Computed values

Task: estimate the r²SCAN+rVV10 result for the reaction N-H* + Ru(tmm)(CO)3 → N-Ru(CO)3(tmm·H)* (Ru(tmm)(CO)3 = tricarbonyl(trimethylenemethane)ruthenium) at a full inhibitor layer of hexafluoroacetylacetone (enol) (bound by Hhfac + NH2* → C5HO2F6* + NH3; 1.7 per nm²), less one molecule per cell, on amorphous Si$_3$N$_4$ with 4.3 NH$_2$ and 4.3 NH per 100 Å² of surface (1.16 nm² cell) (remark: one patch of a glass that a learned potential made; the slab has a lower form).
Answer: Bader net atomic charge of the reacting N at the saddle point -1.58 e, Bader net atomic charge of the reacting H at the saddle point 0.40 e, Bader net atomic charge of the reacting Ru at the saddle point 0.93 e and Bader net atomic charge of the reacting C at the saddle point -0.12 e